Task: estimate the DFT-LDA result for the (110) facet of intermetallic TiTaMn [No. 107] (10.7 Å slab).
Answer: density of states within about 0.2 eV of the Fermi level 0.846 states/eV per atom

Task: estimate the r2SCAN meta-GGA result for the (100) facet of Sc2FeAl4Ge2 (scandium iron aluminum germanide) [No. 139] (6.0 Å slab).
Answer: density of states within about 0.2 eV of the Fermi level 0.553 states/eV per atom

Q: What does HSE06 hybrid DFT give for the (10-10) surface of WPt5 [R32] (6.9 Å film)?
A: The density of states within about 0.2 eV of the Fermi level is 0.586 states/eV per atom.

Q: What does PBEsol+SOC give for the (100) facet of intermetallic PdNi4 [No. 12] (10.8 Å slab)?
A: The density of states within about 0.2 eV of the Fermi level is 1.697 states/eV per atom, the largest spin moment on one atom is 0.757 μB and the largest orbital moment on one atom, in size is 0.093 μB.

Task: estimate the MS0 result for the (001) facet of intermetallic IrRh [No. 59] (10.8 Å slab).
Answer: density of states within about 0.2 eV of the Fermi level 1.250 states/eV per atom

Q: What does DFT-LDA give for the (0001) facet of intermetallic V4Mo [No. 166] (13.0 Å slab)?
A: The density of states within about 0.2 eV of the Fermi level is 1.534 states/eV per atom.

Q: What does DFT-LDA give for the (110) facet of Pd2AgSb (palladium silver antimonide) [No. 225] (9.1 Å slab) (remark: doubtful)?
A: The density of states within about 0.2 eV of the Fermi level is 0.492 states/eV per atom.

Task: estimate the mBEEF result for the (111) facet of Ca6Mg2O (calcium magnesium oxide) [No. 225] (17.5 Å slab).
Answer: density of states within about 0.2 eV of the Fermi level 0.747 states/eV per atom

Task: estimate the HSE06 hybrid DFT result for Sc3CoIn2 [P4/mmm].
Answer: density of states within about 0.2 eV of the Fermi level 0.265 states/eV per atom, spin polarisation near the Fermi level 7.28 % and largest spin moment on one atom 1.790 μB

Q: What does r2SCAN meta-GGA give for a (11-20)-cut slab of intermetallic SrRh2Zn (about 11 Å thick, orientation given in the ordered crystal's axes, with ruthenium in place of the outermost rhodium)?
A: The density of states within about 0.2 eV of the Fermi level is 0.982 states/eV per atom.

Task: estimate the MS0 result for a 2D sheet of Hf1 S2 Se2 Ta1 [No. 12] (thickness 1 layer).
Answer: density of states within about 0.2 eV of the Fermi level 0.380 states/eV per atom

Task: estimate the HSE06 hybrid DFT result for Zr6In2N (zirconium indium nitride) [No. 225].
Answer: density of states within about 0.2 eV of the Fermi level 0.971 states/eV per atom

Q: What does OFR2 give for intermetallic Y3CuAl5 [No. 189]?
A: The density of states within about 0.2 eV of the Fermi level is 0.416 states/eV per atom.

Task: estimate the rVV10 result for NiTe (nickel telluride) [No. 160].
Answer: density of states within about 0.2 eV of the Fermi level 0.739 states/eV per atom and mean Fermi velocity 4.473 10⁵ m/s

Q: What does vdW-DF-C09 give for the (110) facet of TaRu5Si4 (tantalum ruthenium silicide) [No. 123] (6.2 Å slab)?
A: The density of states within about 0.2 eV of the Fermi level is 0.487 states/eV per atom.

Task: estimate the BEEF-vdW result for the (110) facet of intermetallic NbRhCoGa [No. 216] (8.6 Å slab).
Answer: density of states within about 0.2 eV of the Fermi level 0.778 states/eV per atom, spin polarisation near the Fermi level 8.54 % and largest spin moment on one atom 0.902 μB

Q: What does r2SCAN meta-GGA give for the (11-20) surface of In3Cu2Co2Sb3 [P3m1] (6.2 Å film)?
A: The density of states within about 0.2 eV of the Fermi level is 0.440 states/eV per atom.

Task: estimate the HSE06 hybrid DFT result for the (10-10) facet of intermetallic Ti2CoGa3 [No. 194] (8.7 Å slab).
Answer: density of states within about 0.2 eV of the Fermi level 0.264 states/eV per atom, spin polarisation near the Fermi level 19.88 % and largest spin moment on one atom 1.631 μB

Q: What does HSE12 give for the (100) facet of Zr2Ta3Ge4 (zirconium tantalum germanide) [No. 14] (13.0 Å slab)?
A: The density of states within about 0.2 eV of the Fermi level is 0.312 states/eV per atom.

Task: estimate the HSE06 hybrid DFT result for the (100) facet of intermetallic ScZn2Ga2 [No. 139] (3.9 Å slab).
Answer: density of states within about 0.2 eV of the Fermi level 0.279 states/eV per atom

Q: What does r2SCAN meta-GGA give for the (100) facet of intermetallic RhPt2Zn [No. 139] (7.7 Å slab)?
A: The density of states within about 0.2 eV of the Fermi level is 0.837 states/eV per atom, the spin polarisation near the Fermi level is 6.76 % and the largest spin moment on one atom is 0.448 μB.

Q: What does WC give for the (001) facet of TiWSi4 (titanium tungsten silicide) [No. 12] (14.1 Å slab)?
A: The density of states within about 0.2 eV of the Fermi level is 0.502 states/eV per atom.

Task: estimate the HSE06 hybrid DFT result for intermetallic Sc4RuPd3 [No. 123].
Answer: density of states within about 0.2 eV of the Fermi level 0.445 states/eV per atom

Task: estimate the r2SCAN meta-GGA result for the (110) facet of intermetallic Sr2PdAg [No. 225] (13.2 Å slab) (remark: doubtful).
Answer: density of states within about 0.2 eV of the Fermi level 0.522 states/eV per atom

Task: estimate the HSE06 hybrid DFT result for the (11-20) facet of intermetallic LaRhCuZn [No. 160] (4.3 Å slab) (remark: doubtful).
Answer: density of states within about 0.2 eV of the Fermi level 0.508 states/eV per atom

Q: What does r2SCAN meta-GGA give for the (100) facet of intermetallic SrCaAg [No. 107] (7.6 Å slab) (remark: doubtful: the cells may differ in a second way, such as a distortion that only some of them made, so their differences needn't come from the stated change)?
A: The density of states within about 0.2 eV of the Fermi level is 0.777 states/eV per atom.

Q: What does GAM give for intermetallic SrPd2In [No. 194]?
A: The density of states within about 0.2 eV of the Fermi level is 0.498 states/eV per atom.

Q: What does r2SCAN meta-GGA give for VCrIrSi (vanadium chromium iridium silicide) [No. 216]?
A: The density of states within about 0.2 eV of the Fermi level is 0.314 states/eV per atom and the mean Fermi velocity is 2.402 10⁵ m/s.

Q: What does DFT-LDA give for a sheet of Hf2PSe2 [R-3m] (3 layers)?
A: The density of states within about 0.2 eV of the Fermi level is 0.308 states/eV per atom.

Q: What does r2SCAN meta-GGA give for the (001) facet of intermetallic MgIn8 [No. 139] (4.9 Å slab)?
A: The density of states within about 0.2 eV of the Fermi level is 0.628 states/eV per atom.

Task: estimate the r²SCAN+SOC result for the (001) facet of intermetallic PdAg2 [No. 139] (11.8 Å slab).
Answer: density of states within about 0.2 eV of the Fermi level 0.352 states/eV per atom

Q: What does HSE06 hybrid DFT give for Sc2SbSe [R-3m]?
A: The density of states within about 0.2 eV of the Fermi level is 0.370 states/eV per atom and the mean Fermi velocity is 6.174 10⁵ m/s.